Calculated properties

Crystal & Space group & Case & Theory & Theoretical electronic gap between occupied and empty levels [eV] \\
\hline
Si3As4 & #215 & neutral As(Si) center, 28-site supercell & PBE+D3(BJ) & 0.000 \\